{"formula": "Hf₂V₃Cu", "sg": "R3̄m", "case": "fixed Hf₂V₃Pt cell", "xc": "r2SCAN", "bulk resistivity × MFP, c direction [10⁻¹⁶ Ω m²]": 11.50}